First-principles data

r²SCAN+D3(BJ) run on SnZnCu2O4 in Pmm2, Ga substitutional on Zn, site fraction 1/4 finished: lattice parameter a = 5.410 angstrom, b = 10.91 angstrom, lattice parameter c = 4.051 angstrom, mean distance between the dopant and its 4 nearest neighbours = 1.885 angstrom, relative change in mean atomic volume = -0.828 %
HSE06 run on Ba4Bi2S in C2/m, (001) surface, 8.4 Å film finished: IP = 3.15 eV
HSE06 run on Rh4InLiO8 in F-43m, neutral F in an interstitial position, 28 atoms per supercell (remark: doubtful: a missing or small moment may come from starting with too little spin, or none) finished: calculated largest spacing between adjacent energy levels near the Fermi level = 1.977 eV, calculated E_LUMO − E_HOMO = 0.000 eV
HSE06 run on SrBPO5 in P31, Sb substituting for P, 1 in 9 (remark: doubtful: the cell isn't fully relaxed) finished: calculated largest spacing between adjacent energy levels near the Fermi level = 5.363 eV, calculated E_LUMO − E_HOMO = 5.363 eV
r²SCAN+SOC run on Al2Zn4Ca in I4/mmm, Ga substitutional on Al, site fraction 1/8 finished: N(E) within ~0.4 eV of E_F = 0.369 states/eV per atom
HSEsol run on Ga4Ba (100) surface in I4/mmm, 13.6 Å thick layer finished: calculated E_g = 0.00 eV
r2SCAN run on Al4Ga2PdLa in P4/mmm finished: mean atomic volume = 18.9 Å³/atom
HISS run on MnCo4 in I4/m finished: net magnetic moment μ = 2.28 μ_B/atom
HSE03 run on ScMnGe in P4/nmm, (100) surface, 9.5 Å film (remark: doubtful) finished: vacuum work function = 3.98 eV
r2SCAN run on AlSb in F-43m, Bi substituting for Al, 1 in 27 (remark: doubtful) finished: substitution energy = 1.74 eV
LDA run on Ni5ZrSi in P4/mmm, neutral Ni-on-Si antisite, 28 atoms per supercell finished: N(E) within ~0.4 eV of E_F = 0.501 states/eV per atom
HISS run on ZnRh9Ti2 in P4/mmm finished: N(E) within ~0.4 eV of E_F = 0.540 states/eV per atom
r2SCAN run on Ru2B3 in P63/mmc, Se substitutional on B (6-fold site), site fraction 1/24 finished: lattice parameter a = 2.954 angstrom, lattice parameter c = 12.82 angstrom, mean distance between the dopant and its 6 nearest neighbours = 2.317 angstrom, relative change in mean atomic volume = 3.588 %
r2SCAN run on MnCuSrSe3 (010) surface in P21/m, 7.8 Å thick layer finished: N(E) within ~0.2 eV of E_F = 0.283 states/eV per atom, spin polarisation near the Fermi level = 99.59 %, maximum local spin moment = 4.064 μB
PBEsol+DMFT run on MnFe2Ni in P-6m2, neutral Mn vacancy, 36-atom cell finished: long-time d-shell moment in the paramagnet (maximum over sites) = 3.275 μB, maximum equal-time d-shell moment = 3.515 μB
r²SCAN+SOC run on ordered InSn0.5Ge0.5Te2 in P2/m finished: N(E) within ~0.4 eV of E_F = 0.387 states/eV per atom
SevenNet-l3i5 (machine-learned potential) run on Y3Ge2 in P4/mbm finished: second-order elastic constant C44 = 34.32 GPa, VRH Poisson's ratio = 0.302, longitudinal wave velocity of the polycrystalline aggregate = 4.543 km/s, transverse sound velocity v_t of the polycrystalline aggregate = 2.421 km/s, Debye temperature (elastic) = 276.5 K
r2SCAN run on CoRb3H6 (110) surface in Fm-3m, 8.9 Å thick layer finished: calculated smallest valence-to-conduction band gap at the same k-point = 1.337 eV
mBEEF run on ordered Ga0.4Al0.6 in R-3m finished: N(E) within ~0.4 eV of E_F = 0.349 states/eV per atom
PET-OMat-S (machine-learned potential) run on ordered Hg0.25Mg0.75Te in Pmm2 finished: modulus of rigidity (Hill average) = 10.67 GPa, Hill Young's modulus E_H = 28.95 GPa, highest Γ-point phonon frequency of the simulation cell = 262.8 1/cm, VRH Poisson's ratio = 0.357, longitudinal wave velocity of the polycrystalline aggregate = 3.216 km/s, transverse sound velocity v_t of the polycrystalline aggregate = 1.517 km/s
PBEsol run on Pb3SnGeSi in Cm finished: formation enthalpy = 0.26 eV per atom
PBEsol run on Mn7As3P in Amm2 finished: formation enthalpy = -0.25 eV per atom
mBEEF run on Al3CuNb2 (10-10) surface in P63/mmc, 13.3 Å thick layer (remark: doubtful: it includes the strain energy of another functional's geometry) finished: surface energy σ = 2.14 J/m2
r²SCAN+D4 run on BeCu in Pm-3m, (110) surface, 20.7 Å film finished: N(E) within ~0.2 eV of E_F = 0.245 states/eV per atom
HSE06+D3(BJ) run on Sb7As in Fmm2 (remark: doubtful: it includes the strain energy of another functional's geometry) finished: formation enthalpy = 0.04 eV per atom
SevenNet-l3i5 (machine-learned potential) run on ordered Hf0.375Zr0.5Ti0.125N in R-3m, B substitutional on N (next to 3 Hf and 3 Zr), site fraction 1/16 finished: substitution energy = 2.16 eV
r2SCAN run on ordered Ni4Zn2.5Hg0.5Ge in Cmmm finished: N(E) within ~0.4 eV of E_F = 0.477 states/eV per atom
PBEsol run on NiCu2Co2 in C2/m finished: formation enthalpy = 0.10 eV per atom
r2SCAN run on AuPd5 (010) surface in C2/m, 12.4 Å thick layer finished: vacuum work function = 4.72 eV
PBEsol run on AlLa3N in R-3m finished: N(E) within ~0.4 eV of E_F = 0.591 states/eV per atom
MACE-MPA-0 (machine-learned potential) run on Ga3Fe2 in P-3m1 finished: second-order elastic constant C44 = 46.08 GPa, VRH Poisson's ratio = 0.303, longitudinal wave velocity of the polycrystalline aggregate = 4.871 km/s, transverse sound velocity v_t of the polycrystalline aggregate = 2.589 km/s, Debye temperature (elastic) = 352.1 K
PET-OMat-S (machine-learned potential) run on Zn2Co5Fe in I4/mmm finished: formation enthalpy = -0.01 eV per atom